crystal, case, theory, remark, result
Ga dangling bond with two As and one O back-bond near the Al2O3/cation-terminated In0.5Ga0.5As(001) interface, "0.5 Å into the In0.5Ga0.5As from interface 1, the upper cation-terminated (001) face of In0.5Ga0.5As against Al2O3, total charge 0, reaction: Ga-H → bare Ga + H on a nearby anion", HISS, one path at one site in one model; not checked against measurements, forward activation energy 1.39 eV; reverse barrier 0.43 eV; EFS − EIS 0.95 eV
near-interface O vacancy in a-SiO2/β-Ga2O3(-201), "5.1 Å into the amorphous SiO2 from interface 1, total charge 0, reaction: Si-Si + HF → Si-F + H-Si", HSE, one path at one site in one model; an end point may not be fully relaxed; not checked against measurements, forward activation energy 1.40 eV; reverse barrier 3.00 eV; EFS − EIS -1.60 eV
"unsaturated bond on a Si atom bonded to three N atoms, close to the interface of Si3N4 on the polar faces of Al0.25Ga0.75N", "1.0 Å into the amorphous Si3N4 from interface 2, the N face, (000-1), of Al0.25Ga0.75N against Si3N4, total charge 0, reaction: Si-H + HF → Si-F + H2", r²SCAN+rVV10, one path at one site in one model; not checked against measurements, forward activation energy 1.89 eV; reverse barrier 1.74 eV; EFS − EIS 0.15 eV
an O dangling bond (backed by two Hf) near the interface of amorphous HfO2 on monolayer WS2, "1.2 Å into the amorphous HfO2 from interface 1, total charge 0, reaction: O-H + H′2 → O-H′ + HH′", RPBE, one path at one site in one model; not checked against measurements, forward activation energy 1.30 eV; reverse barrier 1.30 eV; EFS − EIS 0.00 eV
regular Si-Si bond adjacent to the SiO2-on-relaxed-Si0.25Ge0.75(001) interface, "0.7 Å into the Si0.25Ge0.75 from interface 2, total charge 0, reaction: Si-Si + HF → Si-F + H-Si", r²SCAN+rVV10, one path at one site in one model; an end point may not be fully relaxed; not checked against measurements, forward activation energy 1.64 eV; reverse barrier 1.75 eV; EFS − EIS -0.12 eV
O vacancy near the interface of SiO2 on the polar faces of GaN, "6.1 Å into the amorphous SiO2 from interface 1, the Ga face, (0001), of GaN against SiO2, total charge 0, reaction: Si-Si + HF → Si-F + H-Si", HISS, one path at one site in one model; may include a change elsewhere in the stack; not checked against measurements, forward activation energy 1.16 eV; reverse barrier 4.32 eV; EFS − EIS -3.16 eV
germanium dangling bond back-bonded to three germanium atoms near the interface of SiO2 with Ge(001), "1.1 Å into the Ge from interface 2, total charge 0, reaction: Ge• + H2O → Ge-OH + H", r²SCAN+rVV10, "one path at one site in one model; the released atom ends up bonded, not free; a higher saddle may be missing; not checked against measurements", forward activation energy 1.71 eV; reverse barrier 0.67 eV
arsenic dangling bond backed by two gallium atoms in the vicinity of the interface of Al2O3 with arsenic-terminated GaAs(001), "0.7 Å into the GaAs from interface 1, the upper As-terminated (001) face of GaAs against Al2O3, total charge 0, reaction: among the atoms of As-H + HF, a step that breaks As-H and F-H and forms As-As and H-H", r²SCAN+rVV10, "one path at one site in one model; a more direct path may be much lower; the start was held apart, and is no minimum; a doubtful saddle; no saddle lies above both ends; not checked against measurements", forward activation energy 0.00 eV
normally bonded Si-N pair near the polar-face 4H-SiC/nitrided SiO2 interface, "1.6 Å into the amorphous SiO2 from interface 1, the Si face, (0001), of 4H-SiC against nitrided SiO2, total charge 0, reaction: Si-N + H2 → Si-H + H-N", r²SCAN, one path at one site in one model; may include a change elsewhere in the stack; not checked against measurements, forward activation energy 2.23 eV; reverse barrier 1.34 eV; EFS − EIS 0.89 eV
regular Si–O bond near the m-HfO2(001)/a-SiO2 interface, "0.6 Å into the amorphous SiO2 from interface 1, total charge 0, reaction: Si-O + HF → Si-F + H-O", HSE, one path at one site in one model; the bonds that change differ from those named; an end point may not be fully relaxed; not checked against measurements, forward activation energy 1.80 eV; reverse barrier 1.07 eV; EFS − EIS 0.72 eV
a Ge dangling bond (backed by three Ge) near the interface of Al2O3 on Ge(001), "0.7 Å into the Ge from interface 1, the upper (001) face of Ge against Al2O3, total charge 0, reaction: among the atoms of Ge-H + HF, a step that breaks Ge-F, Ge-H, Ge-O, Al-O, O-Al and O-H and forms Ge-O, Ge-O, Ge-F, Al-O, Al-O, Al-F and H-H", HISS, "one path at one site in one model; a more direct path may be much lower; an end point may not be fully relaxed; may include a change elsewhere in the stack; more than one step, with one saddle converged; the path dips below its start; not checked against measurements", forward activation energy 1.66 eV
As DB with three Ga back bonds near the HfO2/(110) GaAs interface, "1.2 Å into the GaAs from interface 2, the lower (110) face of GaAs against HfO2, total charge 0, reaction: As• + H2O → As-OH + H", HSE, "one path at one site in one model; the released atom ends up bonded, not free; an end point may not be fully relaxed; more than one step, with one saddle converged; the path dips below its start; not checked against measurements", forward activation energy 2.10 eV